First-principles data

r²SCAN+D3(BJ) run on Bi1 P1 S1 Te2 (P2/m, No. 10) finished: average distance from the P site to its 6 nearest neighbors = 2.814 Å